First-principles data

CHCHCHCHCC* + O* -> CCHCHCHCC* + OH* on Mo (111) was studied in harmonic transition-state theory on rev-vdW-DF2 (remark: this method missed its lab check on barriers), where its log10 of the forward rate constant in s⁻¹ (200 °C, per site at unit coverages) equals 6.9, its log10 of the forward rate constant in s⁻¹ (300 °C, per site at unit coverages) equals 7.9, its log10 of the forward rate constant in s⁻¹ (400 °C, per site at unit coverages) equals 8.6 and its log10 of the backward rate constant in s⁻¹ (300 °C, per site at unit coverages) equals 7.9.
Within harmonic transition-state theory on RPBE//rev-vdW-DF2, the surface reaction CCC_ads → C2_ads + C$_{ads}$ over Ru(10$\bar{1}$5) is found to have a log10 of the forward rate constant in s⁻¹ (200 °C) of 2.8, a log10 of the forward rate constant in s⁻¹ (300 °C) of 4.6, a log10 of the forward rate constant in s⁻¹ (400 °C) of 5.8 and a log10 of the backward rate constant in s⁻¹ (300 °C, per site at unit coverages) of -3.3.